Q: What does DFT-r2SCAN give for InGe3Te4 (R-3m, #166)?
A: The total magnetic moment per atom is 0.00 μ_B/atom.

Task: estimate the DFT-r2SCAN result for Y2Hf7N10 (C2/m).
Answer: total magnetic moment per atom 0.00 μ_B/atom